First-principles data

With r2SCAN+U+rVV10, we obtain for orthorhombic ordered W₀.₅Mo₀.₅O₃ in Pmn2₁, No. 31 a heat of formation of -1.99 eV per atom.
Experiment gives WO3 (P21/c) a formation enthalpy of -201.45 kcal/mol (298 K, yellow form). Calculations on orthorhombic WO₃ (tungsten trioxide) in Pbcn, No. 60 with HSEsol yield a heat of formation of -2.17 eV per atom.
With r2SCAN+rVV10, we obtain for monoclinic Co2 Sn3 Te3 in P2₁/c, No. 14 a heat of formation of -0.23 eV per atom.
Calculations on triclinic F2 H1 K1 O6 Te2 in P1, No. 1 with r2SCAN+rVV10 yield a heat of formation of -1.47 eV per atom.
Measurements on MgTe (P63mc) find a formation enthalpy of -1.085 eV/atom (wurtzite, 298 K). With DFT-r2SCAN, we obtain for wurtzite magnesium telluride a heat of formation of -1.06 eV per atom.
Calculations on monoclinic La4 N39 Ti26 in C2/m, No. 12 with DFT-r2SCAN yield a heat of formation of -1.66 eV per atom.
Calculations on orthorhombic O6 Pt1 Zn4 in Immm, No. 71 with DFT-HSE06 yield a heat of formation of -1.18 eV per atom.
With DFT-r2SCAN, we obtain for ScSnTe2 in R-3m a heat of formation of -0.69 eV per atom.
Calculations on hexagonal Ca1 Hf1 N2 in P6₃/mmc, No. 194 with DFT-r2SCAN yield a heat of formation of -1.79 eV per atom.
Calculations on Fe2W2MoO12 in Pbcn with r2SCAN+U yield a heat of formation of -1.96 eV per atom.
With DFT-r2SCAN, we obtain for tetragonal Cs1 Ru2 Sc3 Sn1 in I4/mmm, No. 139 a heat of formation of -0.50 eV per atom.
With DFT-r2SCAN, we obtain for monoclinic Ag2 Ce1 O3 in C2/m, No. 12 a heat of formation of -1.82 eV per atom.
Calculations on rhombohedral C1 O1 Zr2 in R-3m, No. 166 with DFT-r2SCAN yield a heat of formation of -1.84 eV per atom.
With DFT-r2SCAN, we obtain for cubic Ge1 La3 Na1 S3 in I4₁32, No. 214 a heat of formation of -1.93 eV per atom.
Calculations on Na3Li(SO4)2 in P-1 with r2SCAN+rVV10 yield a heat of formation of -2.01 eV per atom.
Experiment gives PbCrO4 (P21/c) a formation enthalpy of -930.9 kJ/mol, or -1.608 eV/atom (298.15 K). With r2SCAN+U, we obtain for tetragonal PbCrO₄ (lead chromate) in I4₁/a, No. 88 a heat of formation of -1.68 eV per atom.
With HSEsol, we obtain for tetragonal Cu1 Ge1 Li1 Se4 Sr1 in I-4, No. 82 a heat of formation of -1.05 eV per atom.
Calculations on monoclinic Ge5 S6 Tl2 in P2₁, No. 4 with vdW-DF3-opt2 yield a heat of formation of -0.32 eV per atom.
Experimentally, CdS (greenockite, P63mc) has a formation enthalpy of -161.9 kJ/mol, or -0.839 eV/atom (298.15 K). With r2SCAN+rVV10, we obtain for hexagonal CdS (cadmium sulfide) in P6₃/mmc, No. 194 a heat of formation of -0.66 eV per atom.
Calculations on triclinic As16 P2 S15 Si15 in P1, No. 1 with rev-vdW-DF2 yield a heat of formation of -0.25 eV per atom.
With r2SCAN+rVV10, we obtain for tetragonal Cs1 N10 Sr5 in P4/mmm, No. 123 a heat of formation of -0.64 eV per atom.
With r2SCAN+rVV10, we obtain for Mg7Zn2As2Te6 in P-3m1 a heat of formation of -0.83 eV per atom.
With DFT-r2SCAN, we obtain for trigonal Rh1 Se8 Ti4 in P-3m1, No. 164 a heat of formation of -1.20 eV per atom.
Calculations on Sr2La5O3N4 in I4/mmm with r2SCAN+rVV10 yield a heat of formation of -2.24 eV per atom.